Task: estimate the DFT (PBEsol) result for LiNbRhAl (F4̄3m) (remark: without LO-TO splitting).
Answer: ω_max(Γ) 456 cm⁻¹

Task: estimate the PET-OMAD-S (machine-learned potential) result for SrW₂O₆ (P3̄1m) (remark: without LO-TO splitting).
Answer: ω_max(Γ) 635 cm⁻¹

Q: What does MACE-MPA-0 (machine-learned potential) give for Ca₃Sc₃Sn₂TaO₁₄ (P321) (remark: without LO-TO splitting)?
A: The ω_max(Γ) is 704 cm⁻¹.

Task: estimate the DFT (LDA) result for Ca₂AuO₂Cl (R3̄m) (remark: without LO-TO splitting).
Answer: ω_max(Γ) 627 cm⁻¹

Q: What does PET-OMat-S (machine-learned potential) give for Hf₄CuNi₃Ge₈ (I4̄2m) (remark: without LO-TO splitting)?
A: The ω_max(Γ) is 257 cm⁻¹.

Task: estimate the PET-OMat-S (machine-learned potential) result for ZnScPdNi (F4̄3m) (remark: without LO-TO splitting).
Answer: ω_max(Γ) 239 cm⁻¹

Q: What does DFT (PBEsol) give for Ag6CdGe (P4/mmm) (remark: without LO-TO splitting)?
A: The ω_max(Γ) is 164 cm⁻¹.

Q: What does SevenNet-0 (machine-learned potential) give for LiRuO₃ (P2₁/m) (remark: without LO-TO splitting)?
A: The ω_max(Γ) is 743 cm⁻¹.

Q: What does MACE-MPA-0 (machine-learned potential) give for CdSc₄Ir₂ (R3̄m) (remark: without LO-TO splitting)?
A: The ω_max(Γ) is 236 cm⁻¹.

Task: estimate the PET-OMat-S (machine-learned potential) result for CsGeBi (P63mc) (remark: without LO-TO splitting).
Answer: ω_max(Γ) 147 cm⁻¹

Task: estimate the DFT (PBEsol) result for Rb₂Sn₂SbBi (P3m1) (remark: without LO-TO splitting).
Answer: ω_max(Γ) 167 cm⁻¹

Q: What does MACE-MPA-0 (machine-learned potential) give for ordered MnS₀.₅Te₀.₅ (I4̄2d) (remark: not the ground state; without LO-TO splitting)?
A: The ω_max(Γ) is 256 cm⁻¹.